Relaxed structures from a DFT study of a Si vacancy near the interface of SiO2 on Si(111)

They can include metastable forms and reference structures, such as a clean host or a free molecule. Learned potentials proposed many of the starting structures, and made any amorphous part.

A periodic cell (H6O85Si181, charge +2), relaxed in HSE06:
272
Lattice="11.5491 0 0 0 13.3358 0 -0.2515 0.7446 30.4363" pbc="T T T"
Si 9.53 3.612 0.557
Si 7.589 0.2 0.654
Si 11.426 0.274 0.699
Si 1.945 3.445 0.747
Si 0.011 6.889 0.731
Si 3.737 6.925 0.735
Si 9.569 10.248 0.686
Si 1.833 10.264 0.748
Si 5.578 10.318 0.708
Si 3.763 0.384 0.787
Si 5.66 3.59 0.836
Si 7.604 6.842 0.849
Si 7.633 2.457 1.404
Si 11.445 2.5 1.444
Si 7.569 9.155 1.359
Si 1.833 12.512 1.442
Si 1.878 5.711 1.484
Si 9.595 5.793 1.487
Si 11.471 9.122 1.502
Si 5.653 12.513 1.505
Si 9.522 12.467 1.474
Si 5.644 5.81 1.579
Si 3.726 9.134 1.551
Si 3.805 2.492 1.761
Si 7.626 2.463 3.791
Si 11.451 2.488 3.822
Si 9.565 5.792 3.842
Si 7.593 9.146 3.761
Si 1.826 12.489 3.812
Si 9.525 12.476 3.83
Si 1.848 5.766 3.851
Si 5.663 5.814 3.912
Si 3.74 9.13 3.901
Si 11.449 9.128 3.851
Si 5.667 12.486 3.857
Si 3.77 2.478 4.048
Si 9.535 1.367 4.617
Si 7.619 4.689 4.598
Si 1.802 7.993 4.648
Si 5.692 8.044 4.646
Si 9.509 8.025 4.604
Si 3.736 11.371 4.634
Si 7.598 11.355 4.596
Si 11.452 11.364 4.602
Si 1.802 1.353 4.657
Si 5.721 1.355 4.67
Si 3.755 4.712 4.722
Si 11.466 4.689 4.654
Si 1.812 1.348 7.011
Si 5.704 1.349 7.012
Si 9.53 1.365 6.985
Si 3.757 4.706 7.046
Si 7.613 4.698 6.961
Si 11.461 4.694 7.01
Si 1.792 8.002 7.017
Si 5.688 8.041 7.006
Si 9.515 8.026 6.984
Si 3.743 11.365 6.991
Si 7.608 11.352 6.956
Si 11.448 11.364 6.958
Si 1.807 10.24 7.749
Si 7.619 0.229 7.763
Si 11.435 0.236 7.781
Si 3.755 0.251 7.783
Si 1.828 3.576 7.782
Si 5.699 3.584 7.755
Si 9.526 3.601 7.762
Si 3.746 6.935 7.772
Si 7.609 6.906 7.789
Si 11.398 6.893 7.844
Si 5.679 10.266 7.763
Si 9.531 10.253 7.757
Si 3.759 0.251 10.148
Si 1.844 3.579 10.124
Si 5.716 3.588 10.094
Si 9.517 3.571 10.133
Si 3.73 6.94 10.106
Si 1.806 10.233 10.098
Si 5.678 10.265 10.115
Si 9.538 10.265 10.12
Si 7.611 13.549 10.107
Si 11.435 13.565 10.134
Si 7.569 6.915 10.179
Si 11.376 6.875 10.264
Si 7.618 2.429 10.868
Si 3.793 2.502 10.879
Si 11.455 2.47 10.862
Si 1.829 5.8 10.897
Si 5.626 5.801 10.894
Si 11.431 9.131 10.939
Si 3.743 9.158 10.872
Si 7.614 9.166 10.891
Si 1.818 12.449 10.887
Si 5.691 12.472 10.927
Si 9.511 12.471 10.957
Si 9.404 5.732 11.081
Si -0.091 2.443 13.195
Si 7.716 2.536 13.198
Si 3.846 2.551 13.218
Si 5.741 5.84 13.233
Si 1.946 5.855 13.235
Si 3.755 9.197 13.205
Si 7.585 9.2 13.24
Si 1.83 12.45 13.228
Si -0.071 9.133 13.298
Si 5.721 12.511 13.285
Si 9.502 12.497 13.325
Si 7.877 4.855 13.711
Si 1.924 1.386 13.851
Si 5.773 1.448 14.013
Si 5.674 8.07 13.951
Si 3.783 11.398 14.043
Si 9.568 1.397 14.131
Si 0.25 4.542 14.114
Si 1.891 8.057 14.076
Si 11.42 11.393 14.096
Si 3.837 4.722 14.198
Si 9.487 8.299 14.237
Si 7.606 11.386 14.213
Si 1.955 1.359 16.125
Si 7.803 4.75 16.082
Si 5.761 1.452 16.341
Si 5.71 8.087 16.259
Si 0.025 4.754 16.398
Si 1.922 8.08 16.417
Si 3.764 11.392 16.385
Si 11.392 11.387 16.442
Si 9.626 1.435 16.515
Si 3.818 4.771 16.623
Si 9.508 7.951 16.551
Si 7.554 11.361 16.621
Si 3.841 13.636 17.033
Si 5.887 3.7 17.059
Si 7.464 6.822 17.122
Si 1.796 10.32 17.115
Si 0.091 13.651 17.071
Si 1.881 3.448 17.17
Si 9.64 3.713 17.209
Si 0.017 6.971 17.184
Si 7.632 13.677 17.192
Si 3.89 7.086 17.32
Si 5.569 10.189 17.29
Si 9.501 10.213 17.326
H 3.792 13.697 18.511
O 0.576 0.478 18.635
O 6.277 3.937 18.644
O 1.559 3.005 18.73
O 6.954 6.498 18.664
O 1.672 10.342 18.736
O 7.433 0.549 18.804
O 9.742 3.974 18.831
O 4.169 7.47 18.912
O 5.263 9.872 18.888
O 9.547 9.923 18.947
Si 0.217 6.854 19.528
Si 1.223 1.642 19.564
Si 6.614 5.203 19.618
H 1.271 5.875 19.867
Si 4.567 8.753 19.87
O 10.306 6.299 20.034
O 8.019 11.684 20.038
O 0.637 8.323 20.104
Si 9.562 4.854 20.202
Si 1.643 9.603 20.168
Si 8.041 13.289 20.169
O 2.561 1.095 20.266
O 9.544 13.824 20.346
O 7.973 4.959 20.441
Si 8.919 10.388 20.376
O 3.169 9.222 20.519
O 5.355 5.356 20.627
O 0.136 1.918 20.709
O 5.561 8.507 21.132
O 8.001 9.264 21.063
O 1.144 10.686 21.234
Si 10.645 0.916 21.443
O 10.088 10.736 21.401
O 7.198 13.759 21.418
O 4.778 1.364 21.547
O 10.171 4.164 21.497
Si 3.184 1.449 21.714
O -0.152 12.92 21.941
Si -0.103 11.311 22.032
O 2.732 2.946 22.136
Si 6.73 9.172 22.069
Si 5.206 5.502 22.249
Si 6.036 0.859 22.413
O 10.027 1.808 22.644
O 1.388 6.796 22.576
O 6.316 10.632 22.618
O 6.636 6.113 22.657
O 3.94 6.419 22.709
O 2.646 13.763 22.85
Si 10.452 3.369 22.868
O 5.15 4.093 23.032
H 0.615 7.197 22.976
O 0.443 3.449 23.234
O 5.58 12.973 23.327
O 6.613 2 23.376
Si 2.005 3.382 23.526
O 7.115 8.404 23.453
Si 2.565 6.329 23.594
O 0.006 10.839 23.551
Si 6.038 11.557 23.913
Si 7.02 6.889 24.009
Si 6.002 3.273 24.132
O 9.704 4.052 24.102
O 2.481 4.798 24.066
Si 2.266 0.692 24.414
O 8.416 6.329 24.631
O 2.343 2.282 24.655
O 0.747 13.588 24.677
O 7.232 4.058 24.786
O 4.812 11.034 24.813
O 7.327 11.733 24.885
H 9.854 13.091 24.888
O 5.792 6.616 25.048
O 2.369 7.143 24.989
Si 0.713 10.572 24.971
O 2.292 10.87 24.955
Si 8.646 4.767 25.062
O 5.019 2.866 25.343
O 0.576 9.008 25.289
O 3.304 13.234 25.358
Si 3.538 11.65 25.594
Si 11.106 13.054 25.64
O 0 11.538 26.048
Si 1.468 7.923 26.084
Si 7.532 11.97 26.477
O 9.094 4.638 26.608
Si 5.725 6.264 26.636
Si 5.079 3.25 26.914
O 8.932 11.293 26.925
O 7.52 13.538 26.852
O 5.79 4.702 27.023
O 0.343 7.123 26.958
O 10.962 13.958 26.957
O 7.029 7.022 27.167
O 2.467 8.574 27.18
O 3.752 11.437 27.185
O 4.357 6.79 27.278
O 6.355 11.265 27.299
O 3.628 3.312 27.595
O 5.905 2.121 27.702
O 8.47 2.415 27.82
O 10.924 3.143 27.811
O 10.626 9.363 27.803
O 1.561 1.771 27.938
Si 9.414 3.704 27.893
Si 7.29 1.352 27.959
Si -0.036 1.653 28.05
Si 3.753 8.075 28.021
O 4.883 9.218 28.024
Si 5.002 10.823 28.014
O 9.464 7.04 28.084
Si 10.902 7.775 28.07
Si 9.306 10.258 28.103
Si 7.969 7.616 28.296
O 8.067 9.225 28.265
Si 2.686 2.634 28.702
O 9.219 4.425 29.339
O 7.288 0.747 29.456
O 11.084 1.077 29.498
O -0.009 7.6 29.54
O 3.372 7.692 29.534
O 9.468 11.077 29.484
O 5.034 11.318 29.544
O 3.504 1.578 29.633
O 1.987 3.811 29.595
O 7.29 7.208 29.688
H 1.604 10.955 29.695
H 5.249 4.349 29.793

A periodic cell (H6O85Si181, charge +1, net moment 1 μB), relaxed in HSE06:
272
Lattice="11.5491 0 0 0 13.3358 0 -0.2515 0.7446 30.4363" pbc="T T T"
Si 9.522 3.607 0.558
Si 7.577 0.195 0.655
Si 11.416 0.268 0.706
Si 0.004 6.883 0.731
Si 3.729 6.921 0.737
Si 9.559 10.239 0.693
Si 5.57 10.308 0.721
Si 3.753 0.377 0.793
Si 1.936 3.439 0.751
Si 5.649 3.583 0.838
Si 7.599 6.835 0.849
Si 1.823 10.257 0.758
Si 7.624 2.451 1.406
Si 7.561 9.145 1.37
Si 11.434 2.494 1.45
Si 1.87 5.707 1.489
Si 9.587 5.786 1.491
Si 11.461 9.113 1.51
Si 1.823 12.506 1.451
Si 5.643 12.505 1.513
Si 9.51 12.46 1.477
Si 5.635 5.805 1.58
Si 3.714 9.127 1.565
Si 3.794 2.485 1.767
Si 7.614 2.456 3.795
Si 11.438 2.482 3.831
Si 9.553 5.783 3.847
Si 7.581 9.133 3.772
Si 1.814 12.481 3.823
Si 9.512 12.468 3.835
Si 1.833 5.76 3.858
Si 5.65 5.806 3.914
Si 3.721 9.117 3.917
Si 11.434 9.118 3.861
Si 5.655 12.475 3.866
Si 3.757 2.47 4.054
Si 9.522 1.358 4.625
Si 7.606 4.682 4.602
Si 9.496 8.014 4.62
Si 7.587 11.343 4.603
Si 3.723 11.361 4.645
Si 11.439 11.356 4.612
Si 1.789 1.347 4.666
Si 5.709 1.346 4.675
Si 3.741 4.705 4.727
Si 11.452 4.683 4.668
Si 1.78 7.982 4.671
Si 5.677 8.034 4.658
Si 1.797 1.342 7.021
Si 5.691 1.339 7.016
Si 9.516 1.359 6.991
Si 7.598 4.689 6.963
Si 11.438 4.688 7.024
Si 1.754 7.984 7.045
Si 5.672 8.027 7.017
Si 9.498 8.01 7
Si 7.597 11.337 6.962
Si 3.729 11.352 7.003
Si 11.433 11.355 6.97
Si 3.738 4.699 7.052
Si 3.741 0.241 7.788
Si 7.607 0.214 7.762
Si 11.42 0.23 7.79
Si 1.809 3.571 7.792
Si 5.683 3.576 7.756
Si 9.506 3.591 7.777
Si 3.722 6.929 7.779
Si 7.591 6.893 7.808
Si 1.791 10.229 7.764
Si 9.518 10.239 7.772
Si 5.669 10.253 7.775
Si 11.361 6.872 7.905
Si 1.822 3.575 10.135
Si 5.698 3.579 10.094
Si 9.483 3.576 10.139
Si 3.691 6.933 10.111
Si 1.783 10.216 10.114
Si 5.675 10.246 10.128
Si 9.527 10.245 10.137
Si 7.597 13.526 10.104
Si 11.42 13.563 10.144
Si 7.555 6.891 10.189
Si 3.746 13.575 10.151
Si 11.292 6.832 10.342
Si 7.6 2.402 10.854
Si 3.775 2.495 10.877
Si 11.425 2.473 10.868
Si 1.791 5.796 10.915
Si 5.593 5.8 10.884
Si 7.607 9.141 10.917
Si 3.731 9.153 10.877
Si 1.803 12.442 10.892
Si 5.678 12.457 10.929
Si 11.415 9.107 10.972
Si 9.501 12.458 10.962
Si 9.293 5.668 11.25
Si -0.108 2.489 13.201
Si 7.697 2.534 13.179
Si 3.841 2.562 13.216
Si 5.75 5.838 13.218
Si 1.96 5.864 13.247
Si 3.774 9.203 13.21
Si 1.829 12.476 13.232
Si -0.074 9.154 13.329
Si 7.652 9.172 13.268
Si 5.733 12.512 13.285
Si 9.508 12.499 13.331
Si 7.923 4.87 13.573
Si 1.91 1.419 13.845
Si 5.705 8.076 13.933
Si 5.766 1.447 13.998
Si 3.788 11.413 14.034
Si 9.56 1.408 14.115
Si 0.223 4.609 14.113
Si 1.903 8.075 14.068
Si -0.11 11.404 14.09
Si 3.855 4.733 14.186
Si 9.548 8.129 14.196
Si 7.612 11.367 14.197
Si 7.846 4.79 15.997
Si 1.961 1.376 16.119
Si 5.733 8.094 16.241
Si 5.776 1.465 16.327
Si 0.057 4.766 16.404
Si 1.938 8.088 16.412
Si 3.778 11.403 16.378
Si 11.402 11.402 16.438
Si 9.632 1.453 16.5
Si 9.538 7.992 16.545
Si 3.844 4.779 16.61
Si 7.579 11.365 16.609
Si 5.933 3.727 17.003
Si 3.853 13.652 17.019
Si 7.51 6.845 17.088
Si 1.808 10.332 17.105
Si 0.098 13.665 17.059
Si 1.905 3.463 17.172
Si 9.654 3.739 17.176
Si 0.028 6.985 17.186
Si 7.645 13.681 17.175
Si 3.911 7.097 17.303
Si 5.59 10.198 17.273
Si 9.524 10.214 17.333
H 3.798 13.715 18.497
O 0.577 0.495 18.63
O 6.327 3.956 18.595
O 6.987 6.509 18.631
O 1.596 3.012 18.738
O 1.684 10.35 18.73
O 7.451 0.55 18.793
O 9.739 3.997 18.807
O 4.185 7.477 18.903
O 5.281 9.881 18.877
O 9.568 9.976 18.968
Si 0.24 6.859 19.518
Si 1.236 1.649 19.556
Si 6.642 5.216 19.579
H 1.292 5.881 19.871
Si 4.581 8.762 19.852
O 10.331 6.303 20.04
O 0.658 8.325 20.11
O 8.002 11.698 20.085
Si 9.573 4.866 20.181
Si 1.658 9.609 20.157
Si 8.048 13.305 20.165
O 2.562 1.084 20.275
O 9.558 13.821 20.346
O 7.985 4.98 20.432
Si 8.925 10.41 20.391
O 3.186 9.235 20.512
O 5.38 5.357 20.598
O 0.15 1.929 20.705
O 5.572 8.511 21.121
O 8.016 9.271 21.073
O 1.15 10.688 21.227
Si 10.662 0.921 21.434
O 10.084 10.757 21.431
O 7.209 13.813 21.406
O 10.171 4.158 21.478
O 4.776 1.374 21.559
Si 3.182 1.448 21.717
O -0.127 12.931 21.937
Si -0.089 11.321 22.028
O 2.723 2.943 22.141
Si 6.737 9.173 22.063
Si 5.219 5.5 22.217
Si 6.044 0.873 22.41
O 10.046 1.809 22.642
O 1.4 6.787 22.569
O 6.316 10.628 22.622
O 6.641 6.11 22.652
O 3.951 6.413 22.691
Si 10.451 3.376 22.853
O 2.653 13.763 22.862
O 5.158 4.091 23.005
H 0.628 7.194 22.961
O 0.438 3.481 23.241
O 5.601 12.974 23.315
O 6.612 2.001 23.394
Si 1.999 3.389 23.527
O 7.111 8.403 23.452
Si 2.58 6.327 23.584
O 0.031 10.854 23.55
Si 6.046 11.56 23.91
Si 7.017 6.887 24.004
Si 5.994 3.284 24.125
O 9.684 4.051 24.083
O 2.498 4.798 24.066
Si 2.263 0.697 24.421
O 8.412 6.331 24.631
O 2.326 2.288 24.66
O 0.748 13.585 24.687
O 7.219 4.066 24.793
O 4.818 11.052 24.817
O 7.332 11.729 24.889
H 9.855 13.084 24.888
O 5.789 6.614 25.047
O 2.38 7.146 24.979
Si 0.724 10.576 24.971
O 2.302 10.874 24.97
Si 8.64 4.766 25.055
O 4.997 2.888 25.331
O 0.585 9.01 25.282
O 3.304 13.246 25.37
Si 3.546 11.662 25.602
Si 11.105 13.048 25.644
Si 1.475 7.922 26.075
O 0.002 11.533 26.051
Si 7.536 11.968 26.48
O 9.097 4.631 26.599
Si 5.723 6.26 26.634
Si 5.065 3.25 26.906
O 8.936 11.292 26.928
O 7.524 13.536 26.852
O 5.78 4.699 27.027
O 0.348 7.125 26.952
O 10.954 13.95 26.962
O 7.031 7.009 27.165
O 2.471 8.573 27.174
O 3.761 11.447 27.193
O 4.358 6.789 27.279
O 6.361 11.266 27.307
O 3.618 3.305 27.596
O 5.893 2.11 27.679
O 8.453 2.42 27.819
O 10.915 3.134 27.811
O 10.628 9.36 27.801
O 1.552 1.766 27.941
Si 9.407 3.702 27.892
Si 7.279 1.351 27.956
Si 3.755 8.076 28.021
O 4.886 9.218 28.015
Si 5.007 10.823 28.021
Si -0.044 1.646 28.056
O 9.468 7.036 28.074
Si 10.906 7.772 28.067
Si 9.307 10.252 28.104
O 8.067 9.217 28.249
Si 7.972 7.608 28.292
Si 2.678 2.628 28.707
O 9.213 4.424 29.336
O 7.269 0.749 29.454
O 11.076 1.07 29.502
O -0.011 7.594 29.537
O 3.369 7.699 29.533
O 9.459 11.064 29.488
O 3.496 1.571 29.636
O 1.978 3.805 29.597
O 5.034 11.305 29.553
O 7.293 7.207 29.685
H 1.594 10.948 29.704
H 5.236 4.339 29.795

A periodic cell (H6O85Si181), relaxed in HSE06:
272
Lattice="11.5491 0 0 0 13.3358 0 -0.2515 0.7446 30.4363" pbc="T T T"
Si 9.519 3.603 0.562
Si 7.569 0.19 0.658
Si 11.411 0.263 0.711
Si 0 6.881 0.734
Si 3.724 6.919 0.738
Si 9.552 10.233 0.695
Si 5.562 10.305 0.723
Si 3.749 0.374 0.799
Si 1.933 3.435 0.753
Si 5.643 3.578 0.841
Si 1.814 10.256 0.763
Si 7.595 6.831 0.852
Si 7.619 2.446 1.407
Si 7.553 9.141 1.375
Si 11.431 2.49 1.456
Si 1.865 5.704 1.493
Si 9.583 5.783 1.496
Si 11.454 9.111 1.518
Si 1.818 12.503 1.463
Si 5.637 12.5 1.521
Si 9.504 12.454 1.479
Si 5.629 5.801 1.58
Si 3.705 9.125 1.568
Si 3.788 2.481 1.774
Si 7.607 2.448 3.796
Si 11.432 2.477 3.838
Si 7.571 9.127 3.778
Si 1.809 12.477 3.837
Si 9.506 12.461 3.839
Si 1.822 5.757 3.863
Si 5.638 5.802 3.914
Si 9.545 5.779 3.853
Si 3.708 9.113 3.922
Si 11.424 9.117 3.87
Si 5.648 12.468 3.875
Si 3.748 2.466 4.061
Si 9.514 1.349 4.628
Si 7.593 4.675 4.599
Si 9.488 8.01 4.63
Si 7.582 11.335 4.612
Si 11.432 11.355 4.63
Si 1.782 1.343 4.682
Si 5.701 1.34 4.682
Si 3.729 4.702 4.735
Si 11.443 4.679 4.677
Si 1.767 7.979 4.684
Si 5.662 8.03 4.661
Si 3.717 11.354 4.662
Si 1.789 1.341 7.038
Si 5.681 1.332 7.024
Si 9.506 1.35 6.992
Si 7.58 4.681 6.956
Si 11.424 4.683 7.033
Si 5.652 8.021 7.019
Si 9.486 8.003 7.01
Si 3.727 11.341 7.023
Si 7.595 11.326 6.971
Si 11.428 11.358 6.992
Si 3.72 4.697 7.061
Si 1.731 7.978 7.06
Si 3.734 0.233 7.802
Si 7.599 0.204 7.767
Si 11.411 0.237 7.817
Si 1.794 3.571 7.814
Si 5.665 3.57 7.761
Si 9.486 3.581 7.768
Si 3.701 6.926 7.792
Si 7.568 6.885 7.795
Si 1.784 10.223 7.783
Si 5.671 10.24 7.794
Si 9.516 10.231 7.79
Si 11.341 6.862 7.932
Si 5.673 3.572 10.098
Si 9.454 3.565 10.118
Si 3.653 6.929 10.126
Si 1.778 10.212 10.135
Si 7.589 13.509 10.108
Si 11.409 0.252 10.178
Si 1.794 3.582 10.159
Si 7.526 6.871 10.164
Si 5.691 10.223 10.152
Si 9.534 10.229 10.156
Si 3.739 13.567 10.166
Si 11.249 6.806 10.376
Si 7.577 2.387 10.845
Si 3.751 2.49 10.888
Si 11.389 2.506 10.92
Si 5.559 5.798 10.879
Si 3.734 9.15 10.888
Si 7.628 9.1 10.941
Si 1.789 12.445 10.906
Si 5.674 12.437 10.936
Si 1.761 5.799 10.962
Si 11.42 9.086 10.999
Si 9.5 12.45 10.971
Si 9.214 5.629 11.256
Si 3.815 2.543 13.229
Si 7.66 2.514 13.171
Si 5.704 5.819 13.214
Si 3.837 9.23 13.219
Si 1.814 12.536 13.246
Si 11.37 2.741 13.255
Si 1.905 5.866 13.306
Si 7.826 8.993 13.294
Si 5.775 12.459 13.293
Si 9.533 12.517 13.338
Si -0.025 9.138 13.36
Si 7.867 4.851 13.509
Si 1.812 1.513 13.831
Si 5.767 8.065 13.916
Si 5.753 1.409 13.992
Si 3.789 11.443 14.032
Si 9.566 1.459 14.096
Si 11.38 5.084 14.07
Si 1.979 8.091 14.062
Si -0.095 11.4 14.09
Si 3.812 4.728 14.18
Si 9.79 7.745 14.169
Si 7.685 11.27 14.171
Si 7.86 4.797 15.955
Si 1.962 1.404 16.103
Si 5.764 8.092 16.227
Si 5.79 1.467 16.321
Si 0.073 4.803 16.377
Si 1.961 8.095 16.415
Si -0.126 11.415 16.439
Si 3.795 11.413 16.38
Si 9.638 1.483 16.485
Si 9.6 7.968 16.527
Si 3.856 4.778 16.605
Si 7.612 11.357 16.578
Si 5.952 3.736 16.982
Si 0.102 13.687 17.045
Si 3.854 13.669 16.999
Si 1.895 3.495 17.149
Si 7.551 6.849 17.065
Si 1.826 10.336 17.108
Si 7.667 13.679 17.149
Si 9.678 3.778 17.163
Si 0.068 6.984 17.242
Si 5.619 10.201 17.249
Si 3.938 7.1 17.289
Si 9.549 10.197 17.298
H 3.782 13.741 18.476
O 0.568 0.515 18.625
O 6.355 3.96 18.579
O 7.017 6.511 18.612
O 1.58 3.038 18.724
O 1.688 10.354 18.738
O 7.47 0.518 18.776
O 9.739 4.019 18.804
O 4.22 7.478 18.894
O 5.324 9.883 18.862
O 9.563 9.944 18.939
Si 1.234 1.674 19.537
Si 6.665 5.224 19.557
Si 0.278 6.87 19.56
Si 4.619 8.766 19.831
H 1.323 5.896 19.937
O 10.364 6.309 20.077
O 8.042 11.69 20.101
Si 9.585 4.879 20.179
O 0.692 8.338 20.166
Si 1.696 9.619 20.166
Si 8.063 13.297 20.153
O 2.563 1.11 20.26
O 9.562 0.502 20.355
O 7.998 5.003 20.434
Si 8.96 10.392 20.369
O 3.23 9.248 20.499
O 5.4 5.361 20.584
O 0.163 1.938 20.71
O 5.606 8.51 21.109
O 8.056 9.268 21.087
O 1.218 10.708 21.248
Si 10.678 0.925 21.431
O 10.148 10.727 21.382
O 7.204 13.806 21.385
O 10.161 4.148 21.479
O 4.774 1.375 21.556
Si 3.179 1.457 21.703
O -0.117 12.928 21.93
Si -0.054 11.319 22.012
O 2.73 2.95 22.144
Si 6.764 9.168 22.055
Si 5.234 5.496 22.2
Si 6.046 0.866 22.393
O 1.412 6.771 22.582
O 6.335 10.62 22.622
O 10.077 1.804 22.656
O 6.651 6.104 22.653
O 3.965 6.405 22.688
O 2.648 13.77 22.848
Si 10.461 3.378 22.851
O 5.171 4.085 22.988
H 0.646 7.195 22.967
O 0.447 3.516 23.242
O 5.605 12.966 23.301
O 6.614 1.989 23.387
Si 2.005 3.395 23.528
O 7.126 8.398 23.451
O 0.034 10.853 23.541
Si 2.6 6.32 23.588
Si 6.054 11.556 23.901
Si 7.024 6.883 24.002
Si 5.997 3.275 24.112
O 9.69 4.038 24.09
O 2.525 4.794 24.081
Si 2.263 0.696 24.408
O 8.414 6.32 24.636
O 2.316 2.285 24.657
O 0.752 13.575 24.684
O 7.22 4.054 24.79
O 4.824 11.049 24.809
O 7.334 11.732 24.888
H 9.858 13.08 24.889
O 5.794 6.616 25.045
O 2.397 7.144 24.983
Si 0.728 10.572 24.959
O 2.306 10.872 24.963
Si 8.641 4.754 25.054
O 4.994 2.884 25.318
O 0.594 9.005 25.271
O 3.309 13.244 25.353
Si 3.551 11.662 25.591
Si 11.109 13.04 25.641
O 0.005 11.523 26.044
Si 1.484 7.921 26.071
Si 7.537 11.968 26.479
O 9.091 4.619 26.602
Si 5.723 6.256 26.63
Si 5.061 3.244 26.894
O 8.938 11.29 26.926
O 7.528 13.535 26.853
O 5.771 4.694 27.018
O 0.355 7.126 26.95
O 10.961 13.938 26.963
O 7.035 6.994 27.168
O 2.475 8.576 27.172
O 3.765 11.45 27.183
O 4.362 6.791 27.279
O 6.363 11.268 27.309
O 3.616 3.294 27.59
O 5.892 2.105 27.665
O 8.452 2.413 27.836
O 10.912 3.123 27.809
O 10.629 9.358 27.797
O 1.552 1.76 27.945
Si 9.406 3.696 27.897
Si 7.274 1.346 27.959
Si 3.757 8.077 28.021
O 4.887 9.22 28.011
Si 5.007 10.825 28.02
Si -0.044 1.636 28.059
O 9.473 7.032 28.068
Si 10.91 7.771 28.066
Si 9.305 10.247 28.102
O 8.067 9.21 28.236
Si 7.976 7.601 28.29
Si 2.679 2.622 28.71
O 9.218 4.423 29.338
O 7.252 0.741 29.454
O 11.075 1.062 29.504
O -0.013 7.596 29.538
O 3.369 7.701 29.531
O 9.453 11.055 29.488
O 3.496 1.567 29.639
O 1.98 3.802 29.596
O 5.027 11.304 29.551
O 7.298 7.206 29.684
H 1.582 10.952 29.708
H 5.227 4.331 29.797
